Sc5S7 [C2/m]
functional: r²SCAN
remark: metallic, and in good metals electrons carry most of the heat
bulk over shear modulus: 1.90
longitudinal sound speed: 6.89 km/s
transverse sound speed: 3.83 km/s
mean sound speed: 4.27 km/s
Debye temperature: 474 K
minimum lattice thermal conductivity: 1.1 W/(m K)

Cu3Ga2 [C2/m]
functional: r²SCAN
states at the Fermi level per eV per atom of its element (Cu 3d): 0.094
states at the Fermi level per eV per atom of its element (Ga 4s): 0.11
states at the Fermi level per eV per atom of its element (Ga 4p): 0.30